formula; system; theory; remark; bond distance R(Zn–C) [angstrom]; shortest Zn–O bond length to the surface [angstrom]; longest adsorbate–surface Zn–O bond [angstrom]; vertical offset Δz from the highest non-H atom of the pre-adsorption surface [angstrom]
hydroxylated (001) face of monoclinic-phase HfO2 bearing 7.6 bridging OH groups per square nanometer; "Zn atom (in C2H5Zn; bonded to C, and to 3 O of the surface) of the adsorbed product of the step O-H* + ZnEt2 → O-ZnEt* + C2H6, 0.95 nm⁻² coverage"; r2SCAN+rVV10; the product may have lower forms; 1.95; 2.01; 2.08; 0.9